Calculated properties

Crystal; System; Functional; Remark; E_TS relative to the separated reactants [eV]; E_TS − E_IS, with the adsorbed state as initial state (IS) [eV]; Transition-state energy difference between the inhibited and uninhibited surfaces (inhibited − uninhibited, each at its best site) [eV]; Reaction energy to the adsorbed products, relative to the separated reactants [eV]; Reaction energy to the fully separated products, referenced to the separated reactants [eV]
amorphous SiO2 with 4.1 OH per nm²; "reaction O-H* + Hf(MeCp)2Me2 → O-Hf(MeCp)2Me* + CH4 (Hf(MeCp)2Me2 = dimethylbis(methylcyclopentadienyl)hafnium) at a full inhibitor layer of bis(dimethylamino)dimethylsilane (bound by SiMe2(NMe2)2 + H* → SiC4H12N* + C2H7N; 2.1 per nm²), less one molecule per cell,, 1.45 nm² cell"; HSE06-D3(BJ)//r2SCAN+rVV10; "not checked against measurements; one patch of a glass that a learned potential made; the reference layer relaxed to a lower form; the slab has a lower form"; -0.10; 0.92; 0.48; -2.08; -2.20